DFT results

Formula & Symmetry & Method & Remark & Calculated E$_{g}$ [eV] \\
\hline
monoclinic CsCdRuBr$_{6}$ & C2, no. 5 & HSE06 & - & 1.97 \\
orthorhombic NiPdVSe$_{4}$ & Imma, no. 74 & r2SCAN & - & 0.00 \\
rhombohedral FrTaF$_{6}$ & R-3, no. 148 & HSE06 & - & 8.59 \\
tetragonal Tl$_{4}$PoSe$_{5}$ & I4/m, no. 87 & HSE06 & - & 0.00 \\
BaTb2S4 & Pnma & HSE06 & 4f levels left out & 2.58 \\
trigonal SrCa$_{2}$Bi$_{2}$ & P-3m1, no. 164 & HSE06 & - & 1.44 \\
LiSrScCl6 & P-31c & HSE06 & - & 5.64 \\
monoclinic Hg$_{2}$SeO$_{2}$F$_{2}$ & P2/c, no. 13 & r2SCAN+rVV10 & - & 3.55 \\